Task: estimate the DFT (r2SCAN) result for Ag2Ba6Pt in P21/c.
Answer: energy of formation -0.36 eV per atom

Q: What does DFT (r2SCAN) give for BaLaPtSr2 in P4/mmm?
A: The energy of formation is -0.45 eV per atom.

Task: estimate the DFT (r2SCAN) result for Ge4La2Ni3Zn in P-4m2.
Answer: energy of formation -0.69 eV per atom

Q: What does DFT (r2SCAN) give for CuScSe3Sn in C2/m?
A: The energy of formation is -0.92 eV per atom.

Task: estimate the DFT (r2SCAN) result for IrPY in P63/mmc.
Answer: energy of formation -1.32 eV per atom

Task: estimate the r2SCAN+U result for Sr3CuTa2O9 in C2/m.
Answer: energy of formation -3.05 eV per atom

Q: What does DFT (r2SCAN) give for Lu3Rh9Si2Sn3 in P-62m?
A: The energy of formation is -0.94 eV per atom.

Q: What does r2SCAN+U give for Ba4LuMn3O12 in R-3m?
A: The energy of formation is -2.72 eV per atom.

Task: estimate the DFT (r2SCAN) result for Au5PtZn6 in Immm.
Answer: energy of formation -0.28 eV per atom

Q: What does r2SCAN+rVV10 give for C16H15ClN2O2S in P-1?
A: The energy of formation is -0.18 eV per atom.

Q: What does r2SCAN+rVV10 give for Mg3Ge2O5(OH)4 in P31m?
A: The energy of formation is -2.06 eV per atom.

Q: What does r2SCAN+rVV10 give for PtSe4V in Cm?
A: The energy of formation is -0.60 eV per atom.

Task: estimate the DFT (r2SCAN) result for Au2In3Ti3 in P-62m.
Answer: energy of formation -0.35 eV per atom

Task: estimate the r2SCAN+rVV10 result for C4H4KN3O5 in P21/c.
Answer: energy of formation -0.80 eV per atom

Q: What does r2SCAN+rVV10 give for Ba3Bi2In4 in C2/m?
A: The energy of formation is -0.70 eV per atom.

Q: What does DFT (r2SCAN) give for BiMgO6Pt in P42nm?
A: The energy of formation is -1.21 eV per atom.

Task: estimate the DFT (r2SCAN) result for RhGaSn in F-43m.
Answer: energy of formation -0.41 eV per atom

Task: estimate the DFT (r2SCAN) result for CaPt2Ge2 in P4/nmm.
Answer: energy of formation -0.83 eV per atom

Q: What does DFT (r2SCAN) give for Fe2IrPt in P4/mmm?
A: The energy of formation is -0.28 eV per atom.

Q: What does DFT (r2SCAN) give for MgY5 in C2/m?
A: The energy of formation is 0.03 eV per atom.

Task: estimate the DFT (r2SCAN) result for Mg6AgSn5 in Cmmm.
Answer: energy of formation -0.06 eV per atom

Q: What does r2SCAN+rVV10 give for Cl6GaKTl2 in P-3m1?
A: The energy of formation is -1.49 eV per atom.

Q: What does DFT (r2SCAN) give for Hf2AuZn in P4/mmm?
A: The energy of formation is -0.32 eV per atom.

Task: estimate the DFT (r2SCAN) result for colusite Cu13Ge3MoS16.
Answer: energy of formation -0.45 eV per atom